Computed values

1. Ba2OSc2Sn2 [I4/mmm]: r²SCAN mean Bader charge (Ba) 1.18 e, mean Bader charge (Sc) 1.59 e, mean Bader charge (Sn) -2.02 e, mean Bader charge (O) -1.50 e